## Ba4PdZn3 (space group Pmm2), Hg substituting for Zn (site 3 of 3), 1 in 12
HISS results
mean density of states in a window of roughly ±0.4 eV centred on EF: 0.694 states/eV per atom

## SnTe5, thin (100)-oriented layer, t ≈ 11 Å, outermost Te atoms replaced with S
SOGGA results
work function: 5.59 eV

## Sc4Si3GeO14 (space group R-3m)
PBEsol results
V/N: 9.4 Å³/atom

## ZrHf2S4Se2 (space group Cm, No. 8)
MGGAC results
remark: doubtful
conduction-band effective mass: 0.63 m₀

## NiMn5S8 (space group I-4m2, No. 119), Co at the Mn position (Co_Mn) (6-fold site), sublattice concentration 1/10
PBEsol results
substitution energy E_sub: 0.35 eV

## VMg5O6 (space group C2/m, No. 12), F at the O position (F_O) (site 2 of 2), sublattice concentration 1/18
PBEsol results
calculated occupied-unoccupied gap: 0.000 eV

## Mg2Sr3 (space group P4/mbm, No. 127)
r2SCAN results
mean density of states in a window of roughly ±0.4 eV centred on EF: 0.963 states/eV per atom

## Ti3ScMg2S8 (space group R-3m, No. 166), Se at the S position (Se_S) (next to 1 Mg and 3 Ti), sublattice concentration 1/16
r2SCAN results
cell length a: 7.260 angstrom
unit cell dimension c: 18.51 angstrom
mean dopant-site bond length (CN = 4): 2.599 angstrom
change in average atomic volume: 1.061 %